formula, symmetry, system, theory, B0 [GPa], experiment
SnNa₄S₄, "P-42₁c, No. 114", -, DFT (r2SCAN), 26, -
Ir₅Os₇, "R-3, No. 148", -, DFT (r2SCAN), 408, -
AuVS2, P63/mmc, no spin, DFT (r2SCAN), 115, -
Al₃Zr₃C₅, "R3m, No. 160", -, DFT (r2SCAN), 203, Al3Zr3C5 (P63/mmc): bulk modulus 202 GPa (ceramic)
Sc₂LaN₃, "P-3m1, No. 164", -, DFT (r2SCAN), 170, -
Bi₂Rh, "P2₁/c, No. 14", -, DFT (r2SCAN), 92, -
AlV₂B₆, "R-3m, No. 166", -, DFT (r2SCAN), 237, -
NiZrSi, "Pnma, No. 62", -, DFT (r2SCAN), 173, -